{"compound": "atomic N adsorbed on amorphous SiO2 with 2.1 OSiMe3 and 2.1 OH per nm²", "system": "coverage 0.69 per nm²", "method": "HSE06-D3//r2SCAN+rVV10", "remark": "not checked against measurements; distant slab atoms move, so it may depend on the cell's size; one small patch, and a learned potential made the glass; the surface is metastable, as it has a lower form; at best metastable, as a reacted form is lower in r2SCAN+rVV10; a bond of the surface opens", "E_slab+ads − E_slab − E_ads,free [eV]": -1.26, "energy of adsorption from half an isolated N2 molecule [eV]": 3.65}
{"compound": "melt-quenched amorphous InGaZnO4 (quench rate 3 K/ps)", "system": "Ga atom (neighbours O at 1.90, 1.92, 1.97, 1.98 and 1.99 Å; nearest metal Zn at 2.80 Å; 3.74 Å from the defect) at interstitial H (charge 0; as H on metal; nearest metals Zn at 1.7 Å, Ga at 2.2 Å, Ga at 2.7 Å, In at 2.9 Å and Zn at 3.2 Å)", "method": "HSE06 on r2SCAN geometries", "remark": "a learned potential made the glass; this form is never the stable one in HSE06", "s-orbital spin population in the atom's PAW sphere [electrons]": -0.002, "atomic p spin population (PAW sphere) [electrons]": -0.001, "d spin density integrated over the atom's PAW sphere [electrons]": 0.001}